[r²SCAN] Ba₂MnTe₃ (space group Pnma, #62), temperature: 500, grain: 50: τ_4ph⁻¹/τ_tot⁻¹ for heat-carrying modes (r2SCAN-BTE, T = 500 K) = 13.2 %, phonon mean free path at 50% cumulative lattice thermal conductivity at 500 K (BTE, r2SCAN) = 11.2 nm